Calculated properties

We ran optB88-vdW//r²SCAN+rVV10 on the reaction PH3 → PH2* + H* on amorphous HfO2 with 6.7 OH per nm² (1.19 nm² cell) (remark: r2SCAN+rVV10 missed its lab check on barriers; a lower path may exist; one patch of a glass that a learned potential made; other bonds change too) and found that its activation barrier (from the adsorbed state) is 2.02 eV and its transition-state energy (relative to the separated reactants) is 1.42 eV.

When tetragonal dihafnium silicide (Hf$_2$Si) (I4/mcm) (stoichiometric crystal) is calculated with PBEsol + transition-state theory with r²SCAN vibrations (remark: the same calculation in r2SCAN missed its lab check on diffusion in compounds; a lower path may exist), the Arrhenius activation energy at 300 °C of the net-transport (not tracer) diffusivity of whole formula units (along c) is 5.83 eV, the log10 of the net-transport (not tracer) diffusivity of whole formula units in cm²/s at 100 °C (along c) is -79.0, the log10 of the net-transport (not tracer) diffusivity of whole formula units in cm²/s at 300 °C (along c) is -51.5 and the log10 of the net-transport (not tracer) diffusivity of whole formula units in cm²/s at 400 °C (along c) is -43.9.

We ran CCSD(T)//ωB97X-D3(BJ) on the gas-phase formation of SiHBr$_3$ and SiH$_3$SiH$_2$Br from SiBr$_4$ and Si$_2$H$_6$ via ligand exchange (remark: not checked against measurements) and found that its reaction enthalpy at 298 K is -5.2 kJ/mol.

When NH$_2$* + O* → NH* + OH* on Ru(0001) is calculated with optB88-vdW//rev-vdW-DF2 (remark: the same calculation in rev-vdW-DF2 missed its lab check), the activation barrier from the separately adsorbed reactants is 1.40 eV.

When $\mathrm{Ti_{In}}$ in indium(III) phosphide (InP) (in its lowest form at each charge) is calculated with DFT-HSE06, the isotropic principal value of the elastic dipole (positive if it expands the crystal) (charge +1, Fermi level at the valence band top) is -2.8 eV.

We ran rev-vdW-DF2 on RhCp(CO)2 adsorbed on Rh(111) precovered with 3.8 NH per nm² (1.57 nm² cell) (remark: this method missed its lab check on clean surfaces) and found that its adsorption energy (negative if bound) is -2.87 eV.

We ran PW6B95-D3(BJ)//ωB97X-D3(BJ) on the reactant complex of the gas-phase reaction HfCpCl3 + Si(OCH3)(OSiH3)3 → Hf(OSi(OSiH3)3)Cl3 + cyclo[CH(CH3)CHCHCHCH] (singlet; second reactant: a molecular model of a methoxy group; surface modeled: silica) (remark: not checked against measurements) and found that its enthalpy at 298 K relative to the separated reactants is -82.1 kJ/mol.

We ran r²SCAN+rVV10 on HfO$_2$ in the polar orthorhombic Pca2_1 structure with Y replacing 12.5% and Si replacing 6.25% of the cations, charge-balanced by vacancies on 3.12% of the O sites (stress-free, one quasi-random Hf26Y4Si2O62 cell) (remark: the polar phase is strongly distorted) and found that its mean Born effective charge of Y is 3.96 e, its mean Born effective charge of Hf is 5.12 e, its mean Born effective charge of Si is 3.68 e and its mean Born effective charge of O is -2.52 e.

We ran DFT (LDA) on monoclinic (P21/c) Hf0.5Zr0.5O2 with S on 6.25% of the anion sites (stress-free, one quasi-random Hf16Zr16O60S4 cell) (remark: not checked against measurements) and found that its mean optical permittivity is 5.72.

We ran r²SCAN ΔSCF on HSE06 geometries on an O atom (bonded to 1 O at 1.48 Å and 3 Hf at 2.18 to 2.66 Å; 5.3 Å from the defect's centre; 4.0 Å into the amorphous HfO2 from the interface) at an O vacancy with added 2 F (charge +2; 0.9 Å into the amorphous HfO2 from the interface) in a stack of bilayer of a-HfO$_2$ on top of a-InGaZnO$_4$ (remark: atoms' shifts narrowly missed their lab check; one small model of the interface; includes a wider rearrangement of the stack; atoms move off their sites; a final state kept from drawing electrons into an empty level; the band offset between the layers probably has the wrong sign) and found that its core-level O 1s binding-energy shift (relative to the mean line inside the amorphous InGaZnO4 without the defect) is 1.87 eV.

We ran one-shot HSE06 on r²SCAN+rVV10 orbitals and geometries on a substrate-free film of 8 cation planes cut parallel to (100) from a halite-type MgO crystal (Fm-3m) (at +2% biaxial strain, bare) (remark: not checked against measurements) and found that its surface energy (mean of both faces, relative to the equally strained crystal) is 1.08 J/m2, its energy relative to the bulk rock salt (Fm-3m) phase without strain is 164.1 meV per cation and its energy of the equally strained crystal that it was cut from relative to the bulk rock salt (Fm-3m) phase without strain is 10.3 meV per cation.

We ran harmonic transition-state theory on rev-vdW-DF2 on bromine transfer from adsorbed SiBr$_2$ to the Si-terminated (10$\bar{1}$1) surface of hexagonal MoSi$_2$ to form adsorbed SiBr (remark: this method missed its lab check on barriers; the surface itself rearranges) and found that its log10 of the backward rate constant in s⁻¹ (300 °C, per site at unit coverages) is 6.3.

We ran DLPNO-CCSD(T)/CBS//B3LYP-D4 plus ωB97M-V/SMD solvation on the aqueous oxidation of the Si-H bond of Si(NH2)3-H (a cluster model of hydrogen-rich nitride or polysilazane) by H2O2 (3 further explicit waters, etchant at 1 mol/L, multistep oxidation) (remark: this method missed its lab check; in ωB97M-V/SMD it lies below a neighboring minimum, so is no barrier from that side) and found that its Gibbs energy of the fourth transition state relative to the separated reactants (2 H transfers, 25 °C) is 56.3 kJ/mol.

We ran r²SCAN+rVV10 on polar orthorhombic (Pca21) HfO2 with Nb on 3.12% of the cation sites and N on 1.56% of the anion sites (stress-free, one quasi-random Hf31NbO63N cell, uniform polarization reversal with the polar and spacer layers swapping roles) (remark: this method missed its lab check; another path to the same state is lower; real films switch at far lower fields) and found that its intrinsic coercive field from the path's steepest slope (forward) is 16.0 MV/cm and its intrinsic coercive field from the path's steepest slope (backward) is 16.4 MV/cm.

We ran PBEsol + transition-state theory with r²SCAN vibrations on the vacancy left by removing one Pd atom from the Pd/Si-terminated (11$\bar{2}$1) surface of Fe$_2$P-type Pd$_2$Si (top atoms shifted to the lowest form found in the cut's own cell) (remark: the same calculation in r2SCAN missed its lab check on pure metals' adatoms; the vibrations may not be converged with the k-points; the crystal distorts easily, so it may depend on the cell; may be far off, as the crystal is nearly unstable; the path runs obliquely to this direction) and found that its log10 of the defect's own diffusion coefficient in cm²/s at 300 °C (along [11-2]) is -12.9, its log10 of the surface mass-transport diffusivity δD in cm³/s at 100 °C (along [11-2], stoichiometric crystal) is -35.8, its log10 of the surface mass-transport diffusivity δD in cm³/s at 300 °C (along [11-2], stoichiometric crystal) is -26.6 and its log10 of the surface mass-transport diffusivity δD in cm³/s at 400 °C (along [11-2], stoichiometric crystal) is -24.1.

When In_Ir in Ir(111) (site depth 2.2 Å) is calculated with RPBE on rescaled rev-vdW-DF2 geometries (remark: the same calculation in rev-vdW-DF2 missed its lab check on pure metals), the substitution energy (In taken from gaseous InH3 minus 3/2 H2, Ir returned to solid Ir) is -1.11 eV and the segregation energy (from the like site 4.4 Å deep, negative if this site is favored) is -0.29 eV.

We ran PBEsol on r²SCAN geometries on Ni migration by the vacancy mechanism in Zr (P63/mmc) (on Zr's site, paired with a vacancy of Zr) (remark: the same calculation in r2SCAN missed its lab check on differences between solutes) and found that its activation energy of diffusion with equilibrium vacancies is 2.81 eV and its activation energy of diffusion at a fixed vacancy concentration is 0.63 eV.

When an Al(110) substrate with a pseudomorphic Ir coating is calculated with RPBE (remark: the same calculation in r2SCAN+rVV10 missed its lab check on wetting; the first layer mixes with or tears the substrate; a form with a torn or sheared substrate is lower), the energy per atom to add monolayer 3 from the unstrained bulk metal is -0.21 eV and the energy to add 2 monolayers together from the unstrained bulk metal, per cell with one atom in each is 0.11 eV.

When the intralayer interstitial Cl_i in unsupported monolayer BiOCl is calculated with DFT-HSE06 (remark: the same atoms are lower as another defect; such values missed their lab check), the transition level above valence band (+1/0) is 2.50 eV, the transition level below conduction band (+1/0) is 1.27 eV, the transition level relative to the vacuum level (+1/0) is -5.68 eV, the transition level above valence band (0/-1) is 3.79 eV, the transition level below conduction band (0/-1) is -0.02 eV and the transition level relative to the vacuum level (0/-1) is -4.39 eV.

We ran ωB97X-D3(BJ) on gaseous MoCl5(OH) (name: pentachloro(hydroxo)molybdenum) and found that its zero-point energy is 0.567 eV, its lowest harmonic wavenumber is 64 cm-1 and its highest harmonic wavenumber is 3796 cm-1.

We ran DFT-r2SCAN on wurtzite GaN with Be on 16.7% of the cation sites and Zr on 16.7% of the cation sites (stress-free, one quasi-random Ga32Be8Zr8N48 cell) (remark: not checked against measurements) and found that its longitudinal sound speed along c at open circuit is 7.37 km/s.

When $\mathrm{Zn_{i}}$ in gallium(III) nitride (GaN) (charge +2) is calculated with HSE06 (partly with r²SCAN force constants) + T-matrix (remark: not checked against measurements; the defect's scattering is probably a little low; a weak resonance can come from the cell's size), the resonant phonon-scattering frequency is 3.2 THz.

When an O atom (neighbours Ga at 1.91 Å (which has 4 O), In at 2.14 Å (5 O), In at 2.14 Å (5 O); 2.58 Å from the defect) at an O vacancy (charge +2; the missing O was bonded to 3 In; nearest metals In at 2.1 Å, In at 2.2 Å, In at 2.6 Å, In at 2.7 Å and Zn at 3.6 Å) in amorphous In-Ga-Zn oxide (In:Ga:Zn = 3:1:2) (1 eV broadening, energy scale calibrated to ZnO's measured peak) is calculated with r²SCAN with half a core hole (remark: not checked against measurements; a learned potential made the glass), the peak cross-section of the O K-edge absorption (1st of 3 peaks) is 1.24 Mb, the peak cross-section of the O K-edge absorption (2nd of 3 peaks) is 0.87 Mb and the peak cross-section of the O K-edge absorption (3rd of 3 peaks) is 0.61 Mb.

When the gas-phase dissociation B(OiPr)2 → B(OiPr) + OiPr is calculated with ωB97M-V//ωB97X-D3(BJ) (remark: not checked against measurements), the bond dissociation energy at 0 K is 3.53 eV.

We ran optB88-vdW//rev-vdW-DF2 on the decomposition of adsorbed Mo(NH$_2$)(HI) to adsorbed Mo(NH$_2$) and HI over the Mo/N-terminated (001) surface of β-Mo$_2$N (remark: the same calculation in rev-vdW-DF2 missed its lab check) and found that its activation barrier from the adsorbed reactant is 0.40 eV.

We ran DFT-HSE06 on missing O atom with H added, near the boundary of amorphous HfO$_2$ on amorphous In$_2$O$_3$ (0.0 Å into the amorphous HfO2 from interface 1) (remark: one site in one model; a lower structure may be missing; the passivant doesn't stay bonded at the defect; includes a wider rearrangement of the stack; its depth differs with its charge; not checked against measurements) and found that its passivation reaction energy (negative if exothermic) exchanging atoms with H2 molecules (Fermi level at mid-gap of amorphous In2O3) is -2.46 eV.

When an In atom (bonded to 5 O; 3.42 Å from the defect) at an O vacancy holding one H (charge +1; as H on metal; the missing O was bonded to 4 In; nearest metals In at 2.2 Å, In at 2.2 Å, In at 2.5 Å, In at 3.1 Å and Zn at 3.4 Å) in amorphous In-Ga-Zn oxide (In:Ga:Zn = 10:1:1) is calculated with DFT-r2SCAN (remark: such values missed their lab check, which had only other elements; a learned potential made the glass), the quadrupole coupling C_Q of ¹¹⁵In is 398 MHz and the field-gradient asymmetry η is 0.23.

We ran HSE06 on r²SCAN+rVV10 geometries on vacancy-compensated Ge-doped zinc-blende GaN (Ge on 12.5% and vacancies on 4.17% of cation sites) (stress-free, one quasi-random Ga40Ge6N48 cell) (remark: this method missed its lab check) and found that its theoretical band gap (counting any defect levels) is 2.20 eV.

When $\mathrm{Cl_{C}}$ in zinc-blende carborundum (charge +1, no free-carrier scattering, 1e20 defects/cm³) is calculated with HSE06 (partly with r²SCAN force constants) + T-matrix and Boltzmann transport (remark: the same calculation in r2SCAN missed its lab check on dopants that give free carriers; the defect's scattering is probably a little low; from a small supercell, whose images affect the defect strongly), the mean phonon-defect scattering rate from the force-constant change alone (2 THz) is 0.18 ns⁻¹, the mean phonon-defect scattering rate from the force-constant change alone (3 THz) is 1.3 ns⁻¹, the mean phonon-defect scattering rate from the force-constant change alone (4 THz) is 6.6 ns⁻¹, the mean phonon-defect scattering rate from the force-constant change alone (6 THz) is 240 ns⁻¹, the mean phonon-defect scattering rate from the force-constant change alone (8 THz) is 110 ns⁻¹ and the mean phonon-defect scattering rate from the force-constant change alone (12 THz) is 110 ns⁻¹.

When an O atom (bonded to 1 In and 1 Ga; to 2 In and 1 Ga without the defect; 3.52 Å from the defect) at an O vacancy (charge 0; the missing O was bonded to 4 In; nearest metals In at 1.7 Å, In at 2.1 Å, In at 2.5 Å, In at 2.6 Å and Ga at 3.8 Å) in amorphous indium-gallium oxide (1:1 In:Ga) is calculated with DFT-r2SCAN (remark: such values missed their lab check; a learned potential made the glass; includes a lasting rearrangement of the glass), the quadrupole coupling C_Q of ¹⁷O is -4.92 MHz and the field-gradient asymmetry η is 0.68.

We ran DFT-HSE06 on P replacing one Se atom in an isolated Janus WSSe monolayer of 2H type (remark: such values missed their lab check) and found that its transition level above valence band (0/-1) is 0.56 eV, its transition level below conduction band (0/-1) is 1.68 eV and its transition level relative to the vacuum level (0/-1) is -5.26 eV.

When a Zn atom (with a share of the trapped electrons; neighbours O at 1.99, 2.06 and 2.18 Å; nearest metal Zn at 2.65 Å; 3.79 Å from the defect) at interstitial H (charge -1; as a hydroxyl; nearest metals Zn at 2.4 Å, In at 2.4 Å, In at 2.8 Å, Zn at 3.0 Å and In at 3.0 Å) in amorphous In-Zn oxide (In:Zn = 1:2) is calculated with DFT-r2SCAN (remark: not checked against measurements; a learned potential made the glass; it may ionize in a larger cell; metals trap two of the electrons, and in HSE06 such forms are almost never as stable as charge +1; without the cell's charged background, about 0.2 eV higher per unit of positive charge; with the core hole its sign may differ), the initial-state Zn 1s binding-energy shift (relative to its element's mean in the defect-free film) is 1.20 eV and the initial-state Zn 1s binding-energy shift (relative to the same atom without the defect) is 0.80 eV.